Computed values

r²SCAN gives InGeTe (R-3m) (temperature: 600, doping: 20) a theoretical band gap with spin-orbit coupling, negative for an overlap of -0.06 eV.
r2SCAN's bands with HSE06's correction to the gap (with spin-orbit coupling) predicts that PbPtF$_{6}$ (R-3m, #166) (temperature: 600, doping: 21) has a theoretical band gap with spin-orbit coupling, negative for an overlap of 3.54 eV.
r2SCAN's bands with HSE06's correction to the gap (with spin-orbit coupling) predicts that CsAuTe (Pmma) (temperature: 600, doping: 20) has a theoretical band gap with spin-orbit coupling, negative for an overlap of 1.65 eV.
r2SCAN's bands with HSE06's correction to the gap (with spin-orbit coupling) predicts that CdAs$_{2}$ (I4$_{1}$22, #98) (temperature: 300, doping: 18) has a theoretical band gap with spin-orbit coupling, negative for an overlap of 0.93 eV.